Computed values

orthorhombic In2Pt2Zn in Immm, orthorhombic by r2SCAN meta-GGA → spectral extent of optical hyperbolicity 0.00 eV, absorptive part ε2 of the interband dielectric function averaged from 800 to 2500 nm 22
tetragonal FeNi2Rh5 in I4/mmm, tetragonal by r2SCAN meta-GGA → spectral extent of optical hyperbolicity 0.00 eV, absorptive part ε2 of the interband dielectric function averaged from 800 to 2500 nm 85
hexagonal GaGeN2V4 in P-6m2, hexagonal by r2SCAN meta-GGA → spectral extent of optical hyperbolicity 0.00 eV, absorptive part ε2 of the interband dielectric function averaged from 800 to 2500 nm 49
rhombohedral PuS4Sc3 in R-3m, rhombohedral by r2SCAN meta-GGA → spectral extent of optical hyperbolicity 0.00 eV, absorptive part ε2 of the interband dielectric function averaged from 800 to 2500 nm 30
monoclinic GaPt2Zr2 in C2/c, monoclinic by r2SCAN meta-GGA → spectral extent of optical hyperbolicity 0.00 eV, absorptive part ε2 of the interband dielectric function averaged from 800 to 2500 nm 42
tetragonal Ba2O4Y in I4/mmm, tetragonal by r2SCAN meta-GGA → spectral extent of optical hyperbolicity 0.92 eV, absorptive part ε2 of the interband dielectric function averaged from 800 to 2500 nm 7.2
tetragonal SiTi8 in I4/mmm, tetragonal by r2SCAN meta-GGA → spectral extent of optical hyperbolicity 0.00 eV, absorptive part ε2 of the interband dielectric function averaged from 800 to 2500 nm 52
tetragonal ordered Hf0.5Ti1.5As in I4mm, tetragonal by r2SCAN meta-GGA → spectral extent of optical hyperbolicity 0.00 eV, absorptive part ε2 of the interband dielectric function averaged from 800 to 2500 nm 34